PBE+U run on ilmenite NiMnO3 (space group R-3) finished: E_form = -1.5 eV/atom
r²SCAN run on Al2Ti2O7 (space group C2/m, No. 12) finished: E_form = -3.3 eV/atom